r²SCAN+rVV10 run on antipolar orthorhombic (Pbca) HfO2 with Pb on 3.12% of the cation sites and compensating vacancies on 1.56% of the O sites, stress-free, one quasi-random Hf31PbO63 cell finished: effective coordination number of Pb = 6.0, mean bond length of Pb = 2.426 Å, effective coordination number of Hf = 6.7, mean bond length of Hf = 2.131 Å, effective coordination number of O = 3.4, mean bond length of O = 2.131 Å